DFT results

Calculations on alpha-bismuth(III) oxide with r2SCAN yield a formation energy from the elements of -1.3 eV/atom. Measurements on it find a formation enthalpy of -574 kJ/mol (monoclinic, 298 K). Calculations on a vacancy on the Sc sublattice in monoclinic Sm2CoScO6 (P2_1/c) (under the most favorable growth conditions for the defect) with r2SCAN with HSE06 band edges yield a formation energy in the -3 charge state with the Fermi level at the valence band maximum of 7.35 eV. Calculations on interstitial Ti in Ca2Ti3O8 (C2/m) (in the growth that favours it most) with r2SCAN with HSE06 band edges (remark: further charges may be stable) yield a formation energy (EF = Eg/2) of -3.72 eV. Calculations on substitutional F on the S site in tetragonal AgGaSiS4 (I-4) (under the most favorable growth conditions for the defect) with r2SCAN with HSE06 band edges yield a formation energy in the +1 charge state with the Fermi level at the valence band maximum of -0.29 eV, a formation energy in the 0 charge state with the Fermi level at the valence band maximum of 1.81 eV and a formation energy in the -1 charge state with the Fermi level at the valence band maximum of 4.13 eV. With r2SCAN, we obtain for tetragonal LaZnPO (P4/nmm) an E_hull of 0.0 meV per atom, an atomisation energy per atom of 5.00 eV/atom and a density of 5.75 g/cm^3. Calculations on a (100)-oriented surface of orthorhombic VRh (Cmmm) (outermost layer 2 Rh, subsurface V) with r2SCAN yield a workfunction of 4.3 eV. Calculations on a (31-2)-oriented surface of monoclinic NiMn4O8 (C2/m) (outermost layer O, subsurface O and Mn, from the bulk band edges) with r2SCAN+U yield an electron affinity (EA) of 4.9 eV. With r2SCAN, we obtain for a (11-23)-oriented surface of rhombohedral Sr3BiO6 (R-3) (outermost layer O, subsurface Bi) a workfunction of 5.6 eV. With r2SCAN, we obtain for the dilute limit of Pt doping in rhodium metal (remark: it replaces Rh) a ΔH_sol (elemental solute reference) of -0.10 eV, a ΔH_sol at saturation of 0.01 eV, a ΔV on adding the solute of 1.6 Å³ per solute atom and an E_bind of the solute with its most strongly bound neighboring vacancy of 0.10 eV. Calculations on a (0001)-oriented surface of trigonal RbK2TbV2O8 (P-3m1) (outermost layer half a layer of Rb, subsurface O, from the bulk band edges) with r2SCAN (remark: 4f levels left out) yield an electron affinity (EA) of 2.4 eV. With r2SCAN with HSE06 band edges, we obtain for interstitial H in LaZnSbO (P4/nmm) (in the growth that favours it most) a formation energy in the +1 charge state with the Fermi level at the valence band maximum of 1.70 eV and a formation energy in the -1 charge state with the Fermi level at the valence band maximum of 2.04 eV. Calculations on a (111)-oriented surface of cubic V3Al2C (P4_132) (outermost layer V3C, subsurface Al and, on the other side, outermost layer Al, subsurface 3 Al) with r2SCAN yield a γ_avg of 2.62 J/m2 and an isotropic part of the mean tensile surface stress of 2.4 N/m. With r2SCAN+rVV10 with HSE06 band edges, we obtain for a vacancy on the Ag sublattice in tetragonal AgIn3P2Se2 (P-4m2) an E(0/-1) - E_VBM of 0.07 eV and an E_CBM - E(0/-1) of 0.88 eV. With r2SCAN+U, we obtain for the (110) surface of Sc3MoO7 (C2221) (ending in O over 2 O, from the bulk band edges) an ionisation energy of 6.2 eV. Calculations on Pd vacancy diffusion in hexagonal palladium monotelluride (path: the easiest) with r2SCAN on a learned potential's paths yield a migration energy of 0.67 eV. With r2SCAN+rVV10, we obtain for tetragonal CaCoSi (P4/nmm) a first-neighbor distance r(Co–Si) of 2.26 Å and a first-neighbor distance r(Ca–Si) of 2.99 Å.